Compound & System & Theory & Remark & Longest Cl-Si bond length within the adsorbate [Å] & Si-H bond length within the adsorbate [Å] \\
\hline
SiHCl3 adsorbed on Si-terminated TaSi2(10-12) precovered with 6.5 I per nm² & 1.53 nm² cell & rev-vdW-DF2 & the surface itself rearranges; an adsorbed state may be short-lived; the search may have missed a lower arrangement of the layer & 2.05 & 1.48 \\